DFT results

We ran r²SCAN on BaAg4Al4 (space group P42/nmc) and found that its resistivity times mean free path along worst axis is 30.7 ×10⁻¹⁶ Ω m².

We ran r²SCAN on W4Nb2Si5 (space group Ibam) and found that its resistivity times mean free path along worst axis is 33.3 ×10⁻¹⁶ Ω m².

When Zn7Au4Sr3 (space group C2/m) is calculated with r²SCAN, the resistivity times mean free path along worst axis is 26.5 ×10⁻¹⁶ Ω m².

When CuAgSe4 (space group P2/c) is calculated with r²SCAN, the resistivity times mean free path along worst axis is 302 ×10⁻¹⁶ Ω m².